When Si-Si bond cleavage in SiH2(SiH3)-SiH3 (a cluster model of silicon) by F⁻ in aqueous solution (no additional explicit H2O molecules, 1 mol/L etchant, associative route) is calculated with r2SCAN-D4/SMD//B3LYP-D4 (remark: this method missed its lab check; with so few waters the separated reactants lie too high, so the etchant seems too reactive), the relative Gibbs energy of the intermediate adduct (25 °C, separated reactants taken as zero) is -31.9 kJ/mol and the relative Gibbs energy of the post-reaction complex (25 °C, separated reactants as zero) is 15.7 kJ/mol.
When F⁻-mediated splitting of MoO2(OH)-OMoO2OH (MoO3 model cluster) at its Mo–O bond under aqueous conditions (3 additional explicit water molecules, 1 M etchant, pathway in which the metal first binds the incoming group) is calculated with PBE0-D3(BJ)/SMD//B3LYP-D4 (remark: this method missed its lab check; includes the metal's uptake of water; the metal may hold too few waters; forms with a further bridge, which can be much lower, were left out), the ΔG(INT) relative to isolated reactants (bond unbroken, new metal-bound group other than H₂O, T = 25 °C) is -44.4 kJ/mol, the free energy of the second transition state (Mo–O bond breaking and hydrogen transfer) with respect to the isolated reactants at 25 °C is -27.2 kJ/mol and the relative Gibbs energy of the post-reaction complex (25 °C, separated reactants as zero) is -21.3 kJ/mol.